Compound	System	Method	Remark	Isotropic ⁹¹Zr hyperfine coupling a [MHz]
baddeleyite (zirconium(IV) oxide)	Y_Zr–N_O pair, charge +3, spin 1/2, on the O site with 3 Zr at a mean 2.09 Å, about C1 symmetry, nucleus: Zr with 7 O at 2.02 to 2.35 Å, 3.15 Å from the atom with the most spin	hybrid DFT (HSE06)	the isotropic part is numerically unsure by about 3 MHz; the isotropic part lacks core polarization	-14.2